NbSiAs [P4/nmm], r2SCAN structure
functional: DFT-PBEsol
ballistic conductance per unit area across the (001) plane: 0.130 ×10¹⁵ S/m²
ballistic conductance per unit area across the (100) plane: 0.163 ×10¹⁵ S/m²
ballistic conductance per unit area across the (110) plane: 0.161 ×10¹⁵ S/m²
ballistic conductance per unit area across the (101) plane: 0.163 ×10¹⁵ S/m²
ballistic conductance per unit area across the (111) plane: 0.161 ×10¹⁵ S/m²